Simulation summary

monoclinic TaNbW₂C₂ (space group Pm, no. 6) by DFT-r2SCAN → lattice parameter along the a axis 4.772 Å, unit-cell parameter b 3.090 Å, c 5.345 Å, volumetric mass density 14.02 g/cc, average nearest-neighbor distance 2.139 Å, mean C–neighbor distance (6 nearest neighbors) 2.152 Å